| compound | space group | system | theory | remark | result |
|---|---|---|---|---|---|
| rhombohedral GaInO₃ | R3c | germanium on the gallium site, 1/8 substitution | PBEsol+D3 | doubtful: it includes the strain energy of another functional's geometry | ΔE_sub 1.38 eV |
| D019 Fe3Ga | P63/mmc | (0001) surface, 4.1 Å film | r²SCAN | - | electron work function 4.80 eV |
| (001)-oriented monoclinic NiPdGeSi surface | P2₁ | 11.1 Å thick | r²SCAN | - | mean nearest-neighbour (NN) spacing 2.369 Å; slab thickness between the outermost nuclei 9.877 Å; shortest interatomic distance 2.315 Å |
| tetragonal PbSnGe₂ | P4̄m2 | phosphorus on the germanium site, 6.25% P substitution | PBE | - | a-axis lattice constant 4.469 Å; unit-cell parameter c 6.359 Å; avg. dopant–NN distance (4 neighbors) 2.717 Å; ΔV/V (per-atom volumes) -0.130 % |
| rhombohedral silver bismuth disulfide (AgBiS₂) | R3̄m | - | r²SCAN+rVV10 | - | theoretical minimum direct band gap 1.439 eV |
| rhombohedral Cr₂Se₂Te | R3m | ultrathin sheet, 1L nanosheet | rev-vdW-DF2 | doubtful | valence band maximum below the vacuum level 5.38 eV |
| tantalum diselenide (TaSe₂) | - | neutral selenium monovacancy in a sheet, calculated in a cell of 36 atoms | PBE | - | electron work function 5.17 eV |
| trigonal W₂MoTaCN₃ | P3m1 | - | revPBE+SOC | doubtful: it includes the strain energy of another functional's geometry | ΔE_mix vs. P3m1 TaMo₃CN₃ and P3m1 TaW₃CN₃ -36.53 meV per atom |